Simulation summary

formula, symmetry, system, theory, lowest zone-center optical phonon frequency (negative if imaginary) [cm-1]
La2TiNbGe2, P-4m2, (001) in-plane biaxial strain of +1%, HISS, 83.26
WMo2Cr, F-43m, (001) in-plane biaxial strain of -0.75%, r²SCAN, 185.9